crystal; case; functional; remark; E_seg at the most stable site vs. the same site type in bulk Al3Sc (negative if bound) [eV]
tungsten on the Al sublattice at the Σ5 (310)[001] symmetric tilt grain boundary in L1₂-ordered Al3Sc; GB solute coverage = 0.95 atoms nm⁻²; DFT (PBEsol); not checked against measurements; -1.41